DFT results

CaV4O9 [P4/n] was studied in DFT-r2SCAN, where its swelling on filling with Li equals 12.6 %, its mean voltage on filling with Li equals 1.26 V, its mean binding energy of Li in the voids equals 1.26 eV, its Li atoms taken up per formula unit equals 4 and its energy above rivals once filled with Li equals 209 meV per atom. Within r2SCAN+U, ScVO3 [Pnma] is found to have a swelling on filling with Li of 9.6 %, a mean voltage on filling with Li of 0.55 V, an energy above rivals once filled with Li of 137 meV per atom and a mean binding energy of Li in the voids of 0.55 eV. potassium vanadium oxide (K2V3O8) [P4bm] was studied in r2SCAN+U, where its swelling on filling with Li equals -1.4 %, its mean voltage on filling with Li equals 1.74 V, its energy above rivals once filled with Li equals 98 meV per atom, its Li atoms taken up per formula unit equals 2 and its mean binding energy of Li in the voids equals 1.74 eV. Within r2SCAN+U, sodium vanadium oxide (NaV2O4) [C2/c] is found to have a swelling on filling with Li of -5.9 %, a mean voltage on filling with Li of 2.31 V, an energy above rivals once filled with Li of 22 meV per atom and a mean binding energy of Li in the voids of 2.31 eV. vanadium oxide (V9O22) [P-1] was studied in r2SCAN+U, where its swelling on filling with Li equals -0.1 %, its mean voltage on filling with Li equals 4.00 V, its energy above rivals once filled with Li equals 24 meV per atom, its Li atoms taken up per formula unit equals 0.5, its mean binding energy of Li in the voids equals 4.00 eV and its capacity on filling it with Li equals 16 mAh/g. magnesium vanadium oxide (MgV3O9) [C2/c] was studied in DFT-r2SCAN, where its swelling on filling with Li equals 0.0 %, its mean voltage on filling with Li equals 5.26 V, its mean binding energy of Li in the voids equals 5.26 eV, its Li atoms taken up per formula unit equals 0.5 and its energy above rivals once filled with Li equals 79 meV per atom. nickel(II) tungstate [P2/c] was studied in r2SCAN+U, where its swelling on filling with Li equals 5.8 %, its mean voltage on filling with Li equals 1.43 V, its energy above rivals once filled with Li equals 157 meV per atom, its Li atoms taken up per formula unit equals 1 and its mean binding energy of Li in the voids equals 1.43 eV.